DFT results

[HSE06 hybrid DFT] wurtzite GaN in P63mc, F on N's site next to P on N's site, charge +1, spin 1/2, about C1 symmetry, nucleus: F with 3 Ga at 1.99 to 2.29 Å, part of the defect, 2.53 Å from the atom with the most spin (remark: this charge is never the stable one; in a test radical the isotropic part was over 25% off the all-electron value): smallest-magnitude ¹⁹F HFC tensor principal component = 989 MHz, intermediate-magnitude principal value of the ¹⁹F hyperfine tensor = 993 MHz, largest-magnitude principal value of the ¹⁹F hyperfine tensor = 1299 MHz, core-polarization contribution to the isotropic ¹⁹F hyperfine constant = -48.5 MHz
[HSE06 hybrid DFT] hexagonal La2O3 in P-3m1, F on O's site next to Hf on La's site, charge -1, spin 1/2, on the O site with 6 La at a mean 2.73 Å, about C1 symmetry, nucleus: F with 5 La at 2.59 to 2.95 Å and 2 O at 2.92 to 2.97 Å, part of the defect, 2.76 Å from the atom with the most spin (remark: the cell is far too small for this state; in a test radical the isotropic part was over 25% off the all-electron value): smallest-magnitude ¹⁹F HFC tensor principal component = 5.59 MHz, intermediate-magnitude principal value of the ¹⁹F hyperfine tensor = 6.15 MHz, largest-magnitude principal value of the ¹⁹F hyperfine tensor = 7.80 MHz, core-polarization contribution to the isotropic ¹⁹F hyperfine constant = 0.15 MHz
[HSE06 hybrid DFT] HfO2 in Pca21, defect pair of fluorine substituting for oxygen and a vacancy on the oxygen sublattice, charge 0, spin 1/2, on the O site with 3 Hf at a mean 2.10 Å and the O site with 4 Hf at a mean 2.18 Å, about C1 symmetry, nucleus: F with 3 Hf at 2.13 to 2.33 Å, part of the defect, 2.33 Å from the atom with the most spin (remark: the electron may be partly the host's own; in a test radical the isotropic part was over 25% off the all-electron value): smallest-magnitude ¹⁹F HFC tensor principal component = 136 MHz, intermediate-magnitude principal value of the ¹⁹F hyperfine tensor = 136 MHz, largest-magnitude principal value of the ¹⁹F hyperfine tensor = 199 MHz, core-polarization contribution to the isotropic ¹⁹F hyperfine constant = -10.6 MHz
[HSE06 hybrid DFT] monoclinic ZrO2 in P21/c, defect pair of niobium substituting for zirconium and a fluorine interstitial, charge +1, spin 1/2, about C1 symmetry, nucleus: F with 2 O at 2.11 to 2.36 Å and 3 Zr at 2.25 to 2.44 Å, part of the defect, 2.11 Å from the atom with the most spin (remark: a lower, rearranged state exists; in a test radical the isotropic part was over 25% off the all-electron value): smallest-magnitude ¹⁹F HFC tensor principal component = 135 MHz, intermediate-magnitude principal value of the ¹⁹F hyperfine tensor = 141 MHz, largest-magnitude principal value of the ¹⁹F hyperfine tensor = 665 MHz, core-polarization contribution to the isotropic ¹⁹F hyperfine constant = -121 MHz
[HSE06 hybrid DFT] Ge, defect pair of a vacancy and a fluorine interstitial, at the measured lattice, charge 0, spin 1/2, about Cs symmetry, nucleus: F with 1 Ge at 1.81 Å, part of the defect, 2.8 Å from the atom with the most spin (remark: sensitive to the k-mesh; in a test radical the isotropic part was over 25% off the all-electron value): smallest-magnitude ¹⁹F HFC tensor principal component = 102 MHz, intermediate-magnitude principal value of the ¹⁹F hyperfine tensor = 104 MHz, largest-magnitude principal value of the ¹⁹F hyperfine tensor = 201 MHz, core-polarization contribution to the isotropic ¹⁹F hyperfine constant = -21.6 MHz